Computed values

Compound & Symmetry & Case & Theory & Result \\
\hline
tetragonal YAgSn$_2$ & P4/mmm, No. 123 & 119Sn Mössbauer resonance & r²SCAN & isomeric shift of Sn referred to CaSnO$_3$ or SnO$_2$ 2.25 mm/s; quadrupole splitting ΔE$_Q$ of Sn -1.79 mm/s; Sn-site V$_{zz}$ 20.6 ×10²¹ V/m²; EFG asymmetry parameter η at the Sn site 0.56 \\
Ba10NiTi8NbO30 & I4/mmm & - & HSE06 & largest sphere-integrated Ni moment magnitude 1.24 μ_B \\
P-phase sodium metaniobate & Pbcm, No. 57 & - & r²SCAN & ⟨V$_{Bader}$⟩(Na) 8.1 Å3; ⟨V$_{Bader}$⟩(Nb) 9.0 Å3; ⟨V$_{Bader}$⟩(O) 14.1 Å3 \\
hexagonal Sc$_2$MnZn$_3$ & P6$_3$/mmc, No. 194 & - & r²SCAN & reflectance at 450 nm 46 %; reflectance at 550 nm 54 %; reflectance at 633 nm 60 %; reflectance at 650 nm 61 % \\
FeCr4F12 & Immm & - & r2SCAN+U & Fe-site V$_{zz}$ 21.1 ×10²¹ V/m²; EFG asymmetry parameter η at the Fe site 0.16; Cr-site V$_{zz}$ 3.03 ×10²¹ V/m²; EFG asymmetry parameter η at the Cr site 0.31; modulus of the chromium nuclear quadrupole coupling e²Qq/h 11.0 MHz; highest-frequency Cr NQR line 5.58 MHz \\
ScZrAu2Ga2 & P-6m2 & - & r²SCAN & ⟨V$_{Bader}$⟩(Sc) 11.4 Å3; ⟨V$_{Bader}$⟩(Zr) 14.7 Å3; ⟨V$_{Bader}$⟩(Au) 24.8 Å3; ⟨V$_{Bader}$⟩(Ga) 17.2 Å3 \\
tetragonal ScCoRh$_2$B & P4/mmm, No. 123 & - & r²SCAN & modulus of the boron nuclear quadrupole coupling e²Qq/h 0.057 MHz; highest-frequency B NQR line 0.028 MHz \\
tetragonal Sr$_2$BiCoO$_6$ & I4/m, No. 87 & - & r2SCAN+U & dE_g/dP -3.0 meV/GPa; theoretical volume deformation potential of the band gap a$_V$ 0.39 eV; theoretical derivative of the smallest direct gap with respect to ln V 0.39 eV; volume dependence of the magnetic moment, ∂ln m/∂ln V 0.06; bulk modulus 132 GPa \\
SrYSi3 & Cmcm & - & r²SCAN & Si–Si nearest-neighbor distance 2.34 Å; Y–Si nearest-neighbor distance 2.90 Å; Sr–Si nearest-neighbor distance 3.22 Å \\
rhombohedral LiY$_3$Tl$_4$ & R$\bar{3}$m, No. 166 & - & r²SCAN & 4d-projected local density of states at the Fermi level per eV per yttrium atom 0.55; 6s-projected local density of states at the Fermi level per eV per thallium atom 0.048; 6p-projected local density of states at the Fermi level per eV per thallium atom 0.29 \\
monoclinic Hf$_2$W$_2$C$_3$ & C2/m, No. 12 & - & r²SCAN & average interband dielectric loss factor ε″ over the 800–2500 nm band 26 \\
Cs5Ce2Cl12 & C2/m & - & r2SCAN+U & density of states at the Fermi level 0.59 per eV per atom \\